DFT results

KNaPbF6 (P-31c) | DFT (r2SCAN) | quadrupole coupling size (Na): 1.11 MHz | highest NQR line (Na): 0.554 MHz | field gradient Vzz (Pb): 6.75 ×10²¹ V/m² | field gradient's asymmetry (Pb): 0.00 | field gradient Vzz (F): 13.0 ×10²¹ V/m² | field gradient's asymmetry (F): 0.09
TlGaHfBr6 (P-31c) | r²SCAN+rVV10 | theoretical band gap: 2.59 eV
C14H17NO5 (P2_1) | r²SCAN+rVV10 | nearest neighbours (C–H): 1.08 Å | nearest neighbours (C–O): 1.21 Å | nearest neighbours (O–N): 1.22 Å | nearest neighbours (C–C): 1.39 Å
Ag2CdIn2 (C2/m) | DFT (r2SCAN) | unscreened plasma energy of free electrons: 6.31 eV | least unscreened plasma energy over polarisations: 6.16 eV | lowest plasmon: 9.39 eV | plasmonic quality −ε1/ε2 at 633 nm: 0.65 | sunlight absorbed by an opaque piece: 27 % | daylight through a 10 nm film: 13 %